[r²SCAN-D4/SMD//B3LYP-D4 with 12 explicit outer waters] aqueous half-reaction [Ir(OH)4(H2O)2] + H⁺ + e⁻ ⇌ [Ir(OH)3(H2O)3] (remark: the method's mean absolute error on like measurements is 0.30 V): standard potential E° vs. SHE = 0.49 V
[ωB97M-V/C-PCM//B3LYP-D4 with no outer waters and a literature proton hydration energy] the aqueous half-reaction [Co(OH)3(H2O)3] + e⁻ ⇌ [Co(OH)3(H2O)]⁻ + 2 H2O (remark: the same calculation in ωB97M-V/SMD missed its lab check): standard potential E° vs. SHE = 0.94 V
[PBE0-D3(BJ)/SMD//B3LYP-D4 with 12 explicit outer waters] the aqueous half-reaction [SeO4]²⁻ + 2 H⁺ + 2 e⁻ ⇌ [SeO3]²⁻ + H2O (remark: the method's mean absolute error on like measurements is 0.19 V): standard potential E° vs. SHE = 0.72 V
[PBE0-D3(BJ)/SMD//B3LYP-D4 with no outer waters and a literature proton hydration energy] aqueous half-reaction [RuF(H2O)5]²⁺ + e⁻ ⇌ [RuF(H2O)5]⁺ (remark: the same calculation in ωB97M-V/SMD missed its lab check; the method's mean absolute error on like measurements is 0.38 V): standard potential E° vs. SHE = 0.14 V
[LC-ωPBE-D3(BJ)/SMD//B3LYP-D4 with no outer waters] aqueous half-reaction [TeO2(OH)4]²⁻ + 2 H⁺ + 2 e⁻ ⇌ [TeO2(OH)2]²⁻ + 2 H2O (remark: the same calculation in ωB97M-V/SMD missed its lab check; the method's mean absolute error on like measurements is 0.44 V): standard potential E° vs. SHE = 0.85 V
[r²SCAN-D4/SMD//B3LYP-D4 with no outer waters] aqueous half-reaction [MoO(OH)4]⁻ + H2O + H⁺ + e⁻ ⇌ [Mo(OH)5(H2O)]⁻ (remark: the same calculation in ωB97M-V/SMD missed its lab check; the method's mean absolute error on like measurements is 0.26 V): standard potential E° vs. SHE = -1.16 V
[r²SCAN-D4/SMD//B3LYP-D4 with 12 explicit outer waters] the aqueous half-reaction [Cu(CH2N5)2(H2O)3] + e⁻ ⇌ [Cu(CH2N5)2]⁻ + 3 H2O, ligand, in any protonation state: 5-aminotetrazolate (remark: the method's mean absolute error on like measurements is 0.30 V): standard potential E° vs. SHE = 0.41 V
[r²SCAN-D4/SMD//B3LYP-D4 with no outer waters] aqueous half-reaction [MoF2(OH)3(H2O)]⁻ + H⁺ + e⁻ ⇌ [MoF2(OH)2(H2O)2]⁻ (remark: the same calculation in ωB97M-V/SMD missed its lab check; the method's mean absolute error on like measurements is 0.26 V): standard potential E° vs. SHE = -0.85 V
[ωB97M-V/C-PCM//B3LYP-D4 with no outer waters] coupled transfer of 2 e⁻ and 2 H⁺ to the [PtCl2(OH)3(H2O)]⁻ anion in water to form [PtCl2(OH)(H2O)]⁻ plus 2 H2O (remark: the same calculation in ωB97M-V/SMD missed its lab check): standard potential E° vs. SHE = 1.19 V
[LC-ωPBE-D3(BJ)/SMD//B3LYP-D4 with no outer waters and a literature proton hydration energy] aqueous half-reaction [Fe(C2H5NO2)(OH)(H2O)4]²⁺ + e⁻ ⇌ [Fe(C2H4NO2)(H2O)4]⁺ + H2O, ligand, in any protonation state: glycinate (remark: the same calculation in ωB97M-V/SMD missed its lab check; the method's mean absolute error on like measurements is 0.44 V): standard potential E° vs. SHE = 1.25 V
[LC-ωPBE-D3(BJ)/SMD//B3LYP-D4 with no outer waters and a literature proton hydration energy] aqueous [Sb(OH)4(H2O)2]⁺/[Sb(OH)4]⁻ redox couple (2 e⁻, 2 H2O released on reduction) (remark: the same calculation in ωB97M-V/SMD missed its lab check; the method's mean absolute error on like measurements is 0.44 V): standard potential E° vs. SHE = 0.33 V
[r²SCAN-D4/SMD//B3LYP-D4 with 12 explicit outer waters] aqueous half-reaction [MoO3(OH)]⁻ + H2O + H⁺ + e⁻ ⇌ [MoO(OH)4]⁻ (remark: the method's mean absolute error on like measurements is 0.30 V): standard potential E° vs. SHE = -0.42 V
[LC-ωPBE-D3(BJ)/SMD//B3LYP-D4 with no outer waters] the aqueous half-reaction [MoF3(OH)2(H2O)]⁻ + H⁺ + e⁻ ⇌ [MoF3(OH)(H2O)2]⁻ (remark: the same calculation in ωB97M-V/SMD missed its lab check; the method's mean absolute error on like measurements is 0.44 V): standard potential E° vs. SHE = -0.31 V
[LC-ωPBE-D3(BJ)/SMD//B3LYP-D4 with no outer waters] aqueous half-reaction [MoO2Cl2(OH)(H2O)]⁻ + H⁺ + e⁻ ⇌ [MoOCl2(OH)2(H2O)]⁻ (remark: the same calculation in ωB97M-V/SMD missed its lab check; the method's mean absolute error on like measurements is 0.44 V): standard potential E° vs. SHE = 0.57 V
[PBE0-D3(BJ)/SMD//B3LYP-D4 with no outer waters] aqueous half-reaction [CeO(H2O)6]²⁺ + H2O + H⁺ + e⁻ ⇌ [Ce(OH)(H2O)7]²⁺ (remark: the same calculation in ωB97M-V/SMD missed its lab check; the method's mean absolute error on like measurements is 0.38 V): standard potential E° vs. SHE = 1.40 V
[ωB97M-V/SMD//B3LYP-D4 with no outer waters and a literature proton hydration energy] aqueous half-reaction [RuOF4(HF)] + 2 e⁻ ⇌ [RuF5(OH)]²⁻ (remark: this method missed its lab check; the method's mean absolute error on like measurements is 0.49 V): standard potential E° vs. SHE = 2.40 V
[r²SCAN-D4/SMD//B3LYP-D4 with 12 explicit outer waters] the aqueous half-reaction [Ru(C2H3N3)(H2O)5]³⁺ + e⁻ ⇌ [Ru(C2H3N3)(H2O)5]²⁺, ligand, in any protonation state: 1,2,4-triazole (remark: the method's mean absolute error on like measurements is 0.30 V): standard potential E° vs. SHE = -0.02 V
[r²SCAN-D4/SMD//B3LYP-D4 with no outer waters and a literature proton hydration energy] aqueous half-reaction [Fe(C2H7NO)(H2O)5]³⁺ + e⁻ ⇌ [Fe(C2H7NO)(H2O)4]²⁺ + H2O, ligand, in any protonation state: ethanolamine (remark: the same calculation in ωB97M-V/SMD missed its lab check; the method's mean absolute error on like measurements is 0.26 V): standard potential E° vs. SHE = 0.57 V
[ωB97M-V/SMD//B3LYP-D4 with no outer waters and a literature proton hydration energy] reduction half-reaction [Fe(C6H4O2)(H2O)4]⁺ + e⁻ → [Fe(C6H4O2)(H2O)4] in water, ligand, in any protonation state: catecholate (remark: this method missed its lab check; the method's mean absolute error on like measurements is 0.49 V; a ligand is largely a radical, so the oxidation state is only formal): standard potential E° vs. SHE = 0.26 V
[r²SCAN-D4/SMD//B3LYP-D4 with no outer waters] aqueous half-reaction [Fe(OH)3(H2O)3] + H⁺ + e⁻ ⇌ [Fe(OH)2(H2O)3] + H2O (remark: the same calculation in ωB97M-V/SMD missed its lab check; the method's mean absolute error on like measurements is 0.26 V): standard potential E° vs. SHE = 0.06 V
[ωB97M-V/C-PCM//B3LYP-D4 with no outer waters] aqueous half-reaction [MoOF4(HF)] + H⁺ + e⁻ ⇌ [MoF5(H2O)] (remark: the same calculation in ωB97M-V/SMD missed its lab check): standard potential E° vs. SHE = 0.46 V
[r²SCAN-D4/SMD//B3LYP-D4 with no outer waters and a literature proton hydration energy] the aqueous half-reaction [Cu(C10H12N2O8)]²⁻ + H2O + e⁻ ⇌ [Cu(C10H12N2O8)(H2O)]³⁻, ligand, in any protonation state: ethylenediaminetetraacetate (remark: the same calculation in ωB97M-V/SMD missed its lab check; the method's mean absolute error on like measurements is 0.26 V): standard potential E° vs. SHE = -1.19 V
[ωB97M-V/SMD//B3LYP-D4 with no outer waters and a literature proton hydration energy] aqueous half-reaction [Fe(NH3)5(H2O)]³⁺ + e⁻ ⇌ [Fe(NH3)5(H2O)]²⁺ (remark: this method missed its lab check; the method's mean absolute error on like measurements is 0.49 V): standard potential E° vs. SHE = 1.27 V
[ωB97M-V/SMD//B3LYP-D4 with no outer waters] the aqueous half-reaction [MoOCl2(H2O)3] + H⁺ + e⁻ ⇌ [MoCl2(OH)(H2O)3] (remark: this method missed its lab check; the method's mean absolute error on like measurements is 0.49 V): standard potential E° vs. SHE = 0.03 V
[PBE0-D3(BJ)/SMD//B3LYP-D4 with 12 explicit outer waters] aqueous half-reaction [Ir(NH3)(H2O)5]⁴⁺ + e⁻ ⇌ [Ir(NH3)(H2O)5]³⁺ (remark: the method's mean absolute error on like measurements is 0.19 V): standard potential E° vs. SHE = 1.66 V
[PBE0-D3(BJ)/SMD//B3LYP-D4 with 12 explicit outer waters] the aqueous half-reaction [Fe(C4H4O6)(H2O)4]⁺ + e⁻ ⇌ [Fe(C4H4O6)(H2O)3] + H2O, ligand, in any protonation state: L-tartrate (remark: the method's mean absolute error on like measurements is 0.19 V): standard potential E° vs. SHE = 0.85 V
[ωB97M-V/C-PCM//B3LYP-D4 with no outer waters and a literature proton hydration energy] aqueous half-reaction [CrF4(H2O)2]⁻ + e⁻ ⇌ [CrF4]²⁻ + 2 H2O (remark: the same calculation in ωB97M-V/SMD missed its lab check): standard potential E° vs. SHE = -1.13 V
[PBE0-D3(BJ)/SMD//B3LYP-D4 with 12 explicit outer waters] formation of [VF(OH)(H2O)4]⁺ by H⁺-coupled single-electron reduction of [VOF(H2O)4]⁺ in water (remark: the method's mean absolute error on like measurements is 0.19 V): standard potential E° vs. SHE = 0.59 V
[LC-ωPBE-D3(BJ)/SMD//B3LYP-D4 with no outer waters and a literature proton hydration energy] aqueous half-reaction [Cu(C3H10N2)(H2O)3]²⁺ + e⁻ ⇌ [Cu(C3H10N2)(H2O)]⁺ + 2 H2O, ligand, in any protonation state: 1,3-diaminopropane (remark: the same calculation in ωB97M-V/SMD missed its lab check; the method's mean absolute error on like measurements is 0.44 V; a structure keeps a stray imaginary mode): standard potential E° vs. SHE = 0.37 V
[ωB97M-V/C-PCM//B3LYP-D4 with no outer waters and a literature proton hydration energy] aqueous half-reaction [Cu(NH2OH)(H2O)5]²⁺ + e⁻ ⇌ [Cu(NH2OH)(H2O)3]⁺ + 2 H2O, ligand, in any protonation state: hydroxylamine (remark: the same calculation in ωB97M-V/SMD missed its lab check): standard potential E° vs. SHE = 0.92 V
[LC-ωPBE-D3(BJ)/SMD//B3LYP-D4 with no outer waters] the aqueous half-reaction [SnF3(OH)3]²⁻ + 2 H⁺ + 2 e⁻ ⇌ [SnF3(OH)]²⁻ + 2 H2O (remark: the same calculation in ωB97M-V/SMD missed its lab check; the method's mean absolute error on like measurements is 0.44 V): standard potential E° vs. SHE = -0.15 V
[ωB97M-V/SMD//B3LYP-D4 with no outer waters] coupled transfer of 2 e⁻ and 2 H⁺ to the [Pd(OH)5(H2O)]⁻ anion in water to form [Pd(OH)3(H2O)]⁻ plus 2 H2O (remark: this method missed its lab check; the method's mean absolute error on like measurements is 0.49 V): standard potential E° vs. SHE = 1.54 V